crystal	symmetry	system	expt.	method	remark	result
MnFe2PdNi2	-	thin (110)-oriented layer, thickness ≈ 7 Å	-	DFT (r2SCAN)	-	magnetization M 2.02 μ_B/atom
GeO2(001) slab	Pnma, no. 62	12.2-Å-thick slab	bulk GeO2 (rutile, P42/mnm): band gap 4.68 eV	optB86b-vdW	-	theoretical energy band gap 0.64 eV
Au5Ag2Cu(100) slab	I4/mmm, no. 139	10.0-Å-thick slab	-	PET-OMAD-S (machine-learned potential)	-	surface energy σ 1.26 J/m²
Pd8Sn(110) slab	I4/mmm, no. 139	11.7-Å-thick slab	-	vdW-DF-C09	-	D(E) averaged from about 0.2 eV below to about 0.2 eV above E_F 1.082 states/eV per atom
TiMo	Pmmn	(010) surface, 7.9 Å film	-	hybrid DFT (HSE06)	-	theoretical energy band gap 0.00 eV
Li2CoGeS4	Pc	neutral S interstitial, 32-atom cell	-	r2SCAN+rVV10	-	theoretical widest band gap in the vicinity of the Fermi level 0.938 eV; theoretical energy gap between occupied and unoccupied states 0.938 eV
ordered Si0.75Ge0.25S2	I-42m, no. 121	-	-	MACE-MPA-0+D3(BJ) (machine-learned potential)	-	bulk modulus B 27 GPa
Zr2TiVC4	R3m	-	-	PET-MAD-S 1.6 (machine-learned potential)	-	V/N 11.3 Å³/atom
Sc2RuNi(110) slab	Fm-3m, no. 225	6.7-Å-thick slab	-	DFT (r2SCAN)	-	vacuum work function 4.07 eV
Zr2V3Cr	R-3m	Ti substituting for V, 1 in 12	-	DFT (r2SCAN)	-	length of lattice vector a 5.373 Å; length of lattice vector c 11.68 Å; mean dopant-site bond length (CN = 12) 2.849 Å; relative change in volume per atom 0.904 %
RuB(010) slab	Immm, no. 71	4.9-Å-thick slab	-	hybrid DFT (HSE06)	-	theoretical energy band gap 0.00 eV
Cs2AsF5(100) slab	I4mm, no. 107	13.2-Å-thick slab	-	DFT (r2SCAN)	-	electron affinity (EA) 1.22 eV
Bi2SSeI2	Pm, no. 6	two-dimensional structure, N = 3 layers	-	TASK	doubtful	ionization potential 6.15 eV
Co2Pd2Ni3	R3m, no. 160	-	-	DFT (r2SCAN)	-	V/N 12.1 Å³/atom
Ti3Ru2NiGa2Al	Amm2, no. 38	-	-	DFT (r2SCAN)	-	theoretical energy band gap 0.00 eV
Pt2NiCu3(100) slab	C2/m, no. 12	11.7-Å-thick slab	-	hybrid DFT (HSE06)	-	vacuum work function 4.62 eV
ScCrS3	R-3	Lu substituting for Sc, 1 in 6	-	DD-r2SCANH	-	theoretical widest band gap in the vicinity of the Fermi level 1.645 eV; theoretical energy gap between occupied and unoccupied states 1.645 eV; net spin magnetisation per cell 18 μB; max. atomic spin moment m_s 2.927 μB
Ru5Rh(100) slab	C2/m, no. 12	12.3-Å-thick slab	-	r2SCAN+rVV10	-	surface energy σ 3.71 J/m²
YClBr2	C2/m, no. 12	-	-	PET-OMat-S+D3(BJ) (machine-learned potential)	-	bulk modulus B 11 GPa
ScMnPb	P4/nmm, no. 129	-	-	DFT (r2SCAN)	-	bulk modulus B 72 GPa
MgLaCuGa	F-43m, no. 216	Ag on the Mg site, on 1 of 8 sublattice sites	-	DFT (r2SCAN)	-	D(E) averaged from about 0.4 eV below to about 0.4 eV above E_F 0.392 states/eV per atom
Al7NAs6	R3, no. 146	Mg on the Al site (site 1 of 3), on 1 of 21 sublattice sites	-	DFT (r2SCAN)	-	max. atomic spin moment m_s 0.055 μB
Mg5PdCu4	P4/mmm	(110) surface, 6.6 Å film	-	r2SCAN+SOC	doubtful: it includes the strain energy of another functional's geometry	surface energy σ 1.12 J/m²
BaSbSe2F	P21/c	-	-	rVV10	-	minimum optical phonon frequency ω_min at the Γ point (imaginary modes negative) 28.45 cm^-1